Computed values

Task: estimate the hybrid DFT (HSE06) result for ordered Cd0.6Zn0.4S0.2Te0.8 (space group Cm).
Answer: shortest distance from Te to its first shell of neighbours 2.658 Å and longest distance from Te to its first shell of neighbours 2.851 Å

Task: estimate the hybrid DFT (HSE06) result for Hg3Zn3Se4Te2 (space group Cm).
Answer: shortest distance from Te to its first shell of neighbours 2.626 Å and longest distance from Te to its first shell of neighbours 2.791 Å

Q: What does DFT (PBEsol) give for Mn3AlTe6 (space group Pm)?
A: The shortest distance from Te to its first shell of neighbours is 2.581 Å and the longest distance from Te to its first shell of neighbours is 2.830 Å.

Q: What does DFT (r2SCAN) give for ordered Cd0.625Hg0.375Se0.75Te0.25 (space group R3m) (uniaxially strained by +1.5% along [1-100]) (remark: doubtful: the k-mesh, or the interpolation on it, may be too coarse)?
A: The shortest distance from Te to its first shell of neighbours is 2.788 Å.

Q: What does DFT (r2SCAN) give for Ag5Te2Se (space group C2/c)?
A: The shortest distance from Te to its first shell of neighbours is 2.738 Å and the longest distance from Te to its first shell of neighbours is 3.079 Å.